First-principles data

[DD-PBE0 on HSE06 geometries] monoclinic hafnium oxide [P21/c], titanium–nitrogen defect pair (Ti_Hf–N_i), charge +2, spin 1/2, about C1 symmetry, nucleus: Hf with 7 O at 2.03 to 2.29 Å and 1 N at 2.93 Å, 2.93 Å from the atom with the most spin (remark: the isotropic part lacks core polarization): isotropic ¹⁷⁷Hf hyperfine coupling a = 19.7 MHz, axial ¹⁷⁷Hf hyperfine coupling b (A∥ = a + 2b) = 1.45 MHz
[r2SCAN+rVV10] a single Fe adatom on monolayer WS2 (remark: this method missed its lab check on barriers): hopping diffusion barrier in the easiest direction = 0.844 eV
[r2SCAN+rVV10] a single Pb adatom on monolayer WSe2: distance to the nearest Se atom (at its lowest site) = 2.80 Å, height above the clean surface's outermost atom (at its lowest site) = 2.75 Å, Bader charge (at its lowest site) = 0.17 e, magnitude of its Hirshfeld spin moment (at its lowest site) = 1.49 μB
[r2SCAN meta-GGA] Al3Ni2 [P-3m1], unsupported (10-10) film with a thickness of 0.76 nm, made, conduction along [0001] at 300 K, 7 layers of atoms, each face ending in aluminum (remark: not checked against measurements): ballistic conductance per width (Fermi level shifted by -0.2 eV) = 2.90 G₀/nm, ballistic conductance per width (Fermi level shifted by -0.1 eV) = 2.82 G₀/nm, ballistic conductance per width (Fermi level shifted by +0.1 eV) = 3.28 G₀/nm, ballistic conductance per width (Fermi level shifted by +0.2 eV) = 3.60 G₀/nm
[HISS] oxygen vacancy with an added nitrogen atom near the interface of monoclinic HfO2(001) deposited on amorphous SiO2, 0.6 Å into the a-SiO2 from interface 1 (remark: one site in one model; includes a wider rearrangement of the stack; its depth differs with its charge; not checked against measurements): binding energy (positive if bound) relative to a free N atom (charge +2 before and after) = 1.30 eV
[G0W0@ωB97X-D3(BJ)//ωB97X-D3(BJ)] gaseous IrOF4, name: tetrafluorooxoiridium (remark: not checked against measurements): binding energy of occupied level 13 (counted from the highest, with levels of like energy grouped) = 18.8 eV, binding energy of occupied level 14 (counted from the highest, with levels of like energy grouped) = 19.2 eV, binding energy of occupied level 15 (counted from the highest, with levels of like energy grouped) = 19.5 eV, binding energy of occupied level 16 (counted from the highest, with levels of like energy grouped) = 19.6 eV, binding energy of occupied level 17 (counted from the highest, with levels of like energy grouped) = 32.2 eV, binding energy of occupied level 18 (counted from the highest, with levels of like energy grouped) = 33.1 eV
[HSE06-D3(BJ)//r2SCAN+rVV10] α-cristobalite SiO2(101) terminated by 4.9 non-geminal single silanol groups per nm², reaction O-Co(C5H5)* + iPrOH → O-Co(OiPr)* + CpH (co-reactant's ligand exchange; following O-H* + CoCp2 → O-Co(C5H5)* + CpH; the grafted Co is bonded to one O and one OH of the surface), 1.63 nm² supercell (remark: not checked against measurements; the reference surface isn't in its lowest form; the reference surface relaxed to a lower form): adsorption energy before reaction (negative if bound) = -0.98 eV
[DD-PBE0 on HSE06 geometries] wurtzite AlN [P63mc], Hf on Al's site next to Ti on Al's site, charge +1, spin 1/2, about Cs symmetry, nucleus: Ti with 4 N at 1.94 to 2.08 Å, part of the defect and with the most spin (remark: transition-metal guests' couplings missed their lab check; the orbital term is left out, and may be large): axial ⁴⁷Ti hyperfine coupling b (A∥ = a + 2b) = 14.5 MHz
[r2SCAN+rVV10] otherwise H-passivated Ge(110) surface, reaction Ga(CH3)2* + H* → GaCH3* + CH4(g) (elimination from an adsorbed fragment; the group's CH3 leaves with the other site's H) at two bonded surface atoms (Ge-Ga(CH3)2 and Ge-H), 1.36 nm² supercell: zero-point correction to the activation barrier = -0.08 eV, zero-point correction to the reaction energy (to the separated products) = 0.03 eV
[r2SCAN on HSE06 geometries] β-silicon nitride, silver-for-silicon substitution (Ag_Si), charge -1, spin 1, about Cs symmetry, nucleus: N with 2 Si at 1.64 to 1.66 Å and 1 Ag at 2.02 Å, 2.02 Å from the atom with the most spin, mean of 2 alike (remark: in a test radical the isotropic part was over 25% off the all-electron value): isotropic ¹⁴N hyperfine coupling a = 7.56 MHz, axial ¹⁴N hyperfine coupling b (A∥ = a + 2b) = 2.60 MHz
[HSE06 ΔSCF on r2SCAN+rVV10 geometries] clean wurtzite ZnO(10-10), F atom (in F4W; bonded to W; one of 3 alike) of the adsorbed product of the step WF5* → WF4* + F* (earlier: WF6 dissociates at its bond to F), areal coverage of 0.75 per square nanometer (remark: not checked against measurements; the product may have lower forms; less sure, as electrons probably drifted into a level that the hole pulls down): core-level F 1s binding-energy shift (relative to F bonded to W in gaseous WF6) = -2.82 eV
[r2SCAN meta-GGA] amorphous Ga-Zn oxide (Ga:Zn = 2:1), O atom (neighbours Ga at 1.93 Å (which has 4 O), Ga at 1.94 Å (4 O), Zn at 2.03 Å (4 O), Ga at 2.09 Å (5 O); 3.52 Å from the defect) at an O vacancy holding one H (charge +1; as H on metal; the missing O was bonded to 3 Ga; nearest metals Ga at 1.6 Å, Ga at 2.7 Å, Ga at 3.2 Å, Ga at 3.4 Å and Zn at 3.4 Å) (remark: not checked against measurements; a learned potential made the glass; without the cell's charged background, about 0.2 eV higher per unit of positive charge; with the core hole its sign may differ): initial-state O 1s binding-energy shift (relative to its element's mean in the defect-free film) = 0.20 eV, initial-state O 1s binding-energy shift (relative to the same atom without the defect) = -0.24 eV
[r2SCAN on HSE06 geometries] MgO [Fm-3m], Al on Mg's site next to Ti on Mg's site, charge 0, spin 3/2, about C2v symmetry, nucleus: Ti with 6 O at 2.23 to 2.24 Å, part of the defect and with the most spin (remark: not checked against measurements; the sign means little, as η is near 1): quadrupole coupling eQVzz/h of ⁴⁷Ti = -15.3 MHz
[r2SCAN+rVV10] fluorinated monoclinic ZrO2(001), with 7.5 bridging F per nm², etch step *ZrF2 + HCl(g) → *ZrF2-Cl + H (on 1 O) (HCl splitting its H-Cl bond), cell area 1.07 nm² (remark: not checked against measurements; no saddle was found): activation barrier (from the start of the path) = 0.00 eV
[harmonic transition-state theory on RPBE//rev-vdW-DF2] reaction N2H4* → 2 NH2* on Ru(10-15) precovered with 1.2 chd per nm², 1.69 nm² cell, chd: 1,3-cyclohexadiene (remark: any barrier to entering the layer is left out): log10 of the reaction probability per collision from the gas (300 °C, if the layer doesn't block it) = 0.0
[HISS] cubic cadmium telluride, germanium-for-cadmium substitution (Ge_Cd), net magnetization 1 μB (q = +1), 0 μB (q = 0) (remark: such values missed their lab check): emission width at 0 K (electron capture at charge +1) = 0.16 eV, emission width at 0 K (hole capture at charge 0) = 0.14 eV